Computed values

(110) Sn4Pb2S3Se3 surface (P2/m), 3.6 Å film
functional: HSE06 hybrid DFT
computed bandgap energy: 1.1 eV